formula, space group, system, theory, remark, result
gas-phase conversion of IrCl3 to Ir(SiH3)Cl2 via silylation by Si2H6 with release of SiH3Cl, -, -, transition-state theory with Eckart tunneling on ωB97M-V//ωB97X-D3(BJ), "not checked against measurements; overstated, as the saddle lies below the reactants; strong spin-orbit coupling is left out", decadic logarithm of the reaction rate constant in cm³ per molecule per second at 100 °C in the high-pressure limit -9.5; decadic logarithm of the reaction rate constant in cm³ per molecule per second at 200 °C in the high-pressure limit -9.9; decadic logarithm of the reaction rate constant in cm³ per molecule per second at 300 °C in the high-pressure limit -10.6; decadic logarithm of the reaction rate constant in cm³ per molecule per second at 400 °C in the high-pressure limit -11.1
a-InGaZnO (In:Ga:Zn = 1:2:1), -, "Ga atom (bonded to 5 O at 1.86 to 2.01 Å), defect-free, melt-quenched sample 3", LAK on r²SCAN geometries, such values missed their lab check; a learned potential made the glass, quadrupole interaction constant C_Q of the ⁷¹Ga nucleus 8.1 MHz
the gas-phase dissociative electron attachment e⁻ + BCl2(StBu) → BCl(StBu)⁻ + Cl, -, -, PBE0-D3(BJ)//ωB97X-D3(BJ), not checked against measurements, thermochemical threshold at 0 K 3.98 eV
clean Ru(0001) surface, -, "HfCl4 adsorbed on a full inhibitor layer of HCOOH (bound by HCOOH → CHO2* + ½ H2; 7.6 per nm²), less one molecule per cell,, supercell area 1.57 nm², p_gas = 10 Pa", transition-state theory on r²SCAN+rVV10, "not checked against measurements; the inhibitors move aside, over an unknown barrier; with estimated vibrations", "log10 of the equilibrium fractional coverage by the intact molecule at 250 °C, ignoring reactions 0.0"
gas-phase reaction YCp2(SMe) → YCp2 + SMe, -, -, ωB97M(2)//PBE0-D3(BJ), not checked against measurements, "bond dissociation enthalpy, ΔH_298 379.2 kJ mol⁻¹"
amorphous In-Ga oxide (In:Ga = 3:1), -, "In atom (bonded to 5 O at 2.06 to 2.26 Å), defect-free, quenched sample 4", LAK on r²SCAN geometries, "such values missed their lab check, which had only other elements; a learned potential made the glass", ¹¹⁵In quadrupolar coupling constant C_Q -188 MHz
gas-phase negative ion formation via e⁻ + SnO(OH)2 → Sn(OH)2⁻ + O, -, -, CCSD(T)//ωB97X-D3(BJ), not checked against measurements, thermochemical threshold at 0 K 1.96 eV
monoclinic ZrO2, "P21/c, No. 14", "interstitial titanium (Ti_i) diffusion, path: the lowest for long-range travel along one line, charge +4", GGA-PBEsol, a rival form or path lies close; not checked against measurements, "activation volume for migration (positive when the barrier increases with pressure) 4.6 Å^3; ∂Em/∂ε_biax in the (001) plane, tensile strain positive -18 meV/%; strain derivative of the migration barrier for uniaxial stress along [100] (tensile strain positive) 31 meV/%"